According to BEEF-vdW, on RPBE's structures, a (112) slab of monoclinic InPtPd6 (C2/m) has an adsorption energy ΔE_H calculated with the BEEF-vdW functional of -0.40 eV, an adsorption energy ΔE_O calculated with the BEEF-vdW functional of 1.19 eV and a hydrogen adsorption energy minus oxygen adsorption energy with the BEEF-vdW functional of -1.60 eV.
According to BEEF-vdW, on RPBE's structures, the (001) surface of LaCo2Ge2 (I4/mmm) has an adsorption energy ΔE_H calculated with the BEEF-vdW functional of 0.13 eV.